Calculated properties

PBEsol predicts that rhombohedral Ba2RhAu [R3m, no. 160] has a V/N of 36.8 Å³/atom. r2SCAN predicts that hexagonal Mn2Ge [P63/mmc, no. 194] (non-spin-polarized) has an electronic DOS in a window of about ±0.4 eV centered on the Fermi energy of 1.773 states/eV per atom. MACE-MPA-0 (machine-learned potential) gives hexagonal Fe3N [P-6m2, no. 187] a lowest ω_opt(Γ) (< 0 if imaginary) of 74.35 cm⁻¹. PBEsol gives CeGa [Cmcm] (+2% biaxial strain in the (001) plane) a total magnetic moment per atom of 0.45 μB per atom. HSE06 predicts that NiAs-type BaO ((10-10) biaxial strain, ε_∥ = -3%, ε_⊥ = 0) has a mean distance to the closest neighbouring atom of 2.667 Å, a shortest Ba nearest-neighbour distance of 2.667 Å and a distance from barium to the furthest atom in its first coordination sphere of 2.704 Å. r2SCAN predicts that rhombohedral Cs2Rb2KCuAs2 [R-3m, no. 166] (in the unit cell of Cs2Rb2KCuSb2) has an electron effective mass m* of 0.20 m_e. r²SCAN+rVV10 predicts that VTi3S4Te4 [P3m1] has a formation energy per atom of -1.11 eV atom⁻¹. LDA gives tetragonal Mn7CuO8 [P4/mmm, no. 123] (in the unit cell of Mg7CuO8) an electronic DOS in a window of about ±0.4 eV centered on the Fermi energy of 0.508 states/eV per atom, a degree of spin polarisation around E_F of 23.78 % and a maximum site-projected spin moment of 4.199 μB.